Simulation summary

Compound, System, Method, Remark, Result
Ir3/Co(0001), energetically best arrangement flat on the substrate, RPBE, -, shortest Ir-Ir distance within the cluster 2.54 Å; shortest distance to a surface Co atom 2.36 Å; net Bader charge on the cluster -1.11 e; net Hirshfeld spin moment on the cluster 3.0 μB; adhesion energy against the free cluster frozen in this shape (positive if bound) 9.56 eV
Ir6 cluster adsorbed on monolayer WSe₂, energetically best arrangement flat on the substrate, r2SCAN+rVV10, the program warned about an electronic state, shortest Ir-Ir distance within the cluster 2.29 Å; shortest distance to a surface Se atom 2.36 Å; net Bader charge on the cluster -0.10 e; net Hirshfeld spin moment on the cluster 3.7 μB; adhesion energy against the free cluster frozen in this shape (positive if bound) 3.41 eV
Ir2/Pt(111), energetically best arrangement flat on the substrate, r2SCAN+rVV10, the program warned about an electronic state, shortest Ir-Ir distance within the cluster 2.37 Å; shortest distance to a surface Pt atom 2.49 Å; net Bader charge on the cluster 0.18 e; net Hirshfeld spin moment on the cluster 2.0 μB; adhesion energy against the free cluster frozen in this shape (positive if bound) 7.27 eV
Ir_6 cluster on uncovered β-Mo₂N(001), lowest-energy non-flat-lying structure, PBEsol, -, shortest Ir-Ir distance within the cluster 2.40 Å; shortest distance to a surface Mo atom 2.45 Å; net Bader charge on the cluster -2.86 e; net Hirshfeld spin moment on the cluster 0.0 μB; adhesion energy against the free cluster frozen in this shape (positive if bound) 23.85 eV
cluster of 6 Ir atoms on the bare IrO₂(110) surface, energetically best arrangement flat on the substrate, r2SCAN+rVV10, may include a change of the surface itself; the thin slab distorts, shortest Ir-Ir distance within the cluster 2.34 Å; shortest distance to a surface O atom 2.00 Å; net Bader charge on the cluster 1.84 e; net Hirshfeld spin moment on the cluster 2.7 μB; adhesion energy against the free cluster frozen in this shape (positive if bound) 14.12 eV
a 4-atom Ir cluster on monolayer MoS2, lowest heaped or upright form, r2SCAN+rVV10, -, shortest Ir-Ir distance within the cluster 2.52 Å; shortest distance to a surface S atom 2.21 Å; net Bader charge on the cluster 0.37 e; net Hirshfeld spin moment on the cluster 2.8 μB; adhesion energy against the free cluster frozen in this shape (positive if bound) 6.85 eV
Ir_3 on TiN(111) with the next N plane completely substituted by O, lowest-energy non-flat-lying structure, r2SCAN+rVV10, an idealized termination, shortest Ir-Ir distance within the cluster 2.34 Å; shortest distance to a surface O atom 2.02 Å; net Bader charge on the cluster 0.51 e; net Hirshfeld spin moment on the cluster 2.9 μB; adhesion energy against the free cluster frozen in this shape (positive if bound) 3.36 eV
Ir3/Mo(110), lowest-energy non-flat-lying structure, r2SCAN+rVV10, -, shortest Ir-Ir distance within the cluster 2.38 Å; shortest distance to a surface Mo atom 2.43 Å; net Bader charge on the cluster -1.68 e; net Hirshfeld spin moment on the cluster 0.9 μB; adhesion energy against the free cluster frozen in this shape (positive if bound) 12.00 eV
a 5-atom Ir cluster on Cu(100), lowest heaped or upright form, r2SCAN+rVV10, -, shortest Ir-Ir distance within the cluster 2.49 Å; shortest distance to a surface Cu atom 2.48 Å; net Bader charge on the cluster -0.90 e; net Hirshfeld spin moment on the cluster 3.1 μB; adhesion energy against the free cluster frozen in this shape (positive if bound) 12.27 eV
"3-atom Ir cluster adsorbed on H-passivated Si(100)-2×1, one H bonded to every dimer atom", "lowest-energy isomer located, incl. any surface reaction", r2SCAN+rVV10, "may include a change of the surface itself; it reacts with the surface, and a lower structure may well be missing", shortest Ir-Ir distance within the cluster 2.86 Å; shortest distance to a surface H atom 1.57 Å; net Hirshfeld spin moment on the cluster 0.0 μB; adhesion energy against the free cluster frozen in this shape (positive if bound) 14.64 eV
a 2-atom Ir cluster on Ti(0001), lowest flat-lying form, PBEsol, includes a change of the slab's own moment; the program warned about an electronic state; the slab's magnetism may be an artefact, shortest Ir-Ir distance within the cluster 2.87 Å; shortest distance to a surface Ti atom 2.31 Å; net Hirshfeld spin moment on the cluster 0.0 μB; adhesion energy against the free cluster frozen in this shape (positive if bound) 15.45 eV
Ir_6 on ML 1T-PtSe₂, energetically best arrangement flat on the substrate, r2SCAN+rVV10, -, shortest Ir-Ir distance within the cluster 2.42 Å; shortest distance to a surface Se atom 2.27 Å; net Bader charge on the cluster -0.19 e; net Hirshfeld spin moment on the cluster 0.5 μB; adhesion energy against the free cluster frozen in this shape (positive if bound) 6.95 eV